At the r2SCAN+rVV10, from the optical spectrum level, InSb4Te7 (space group P-3m1) shows a ħω_p (Drude) of 1.46 eV.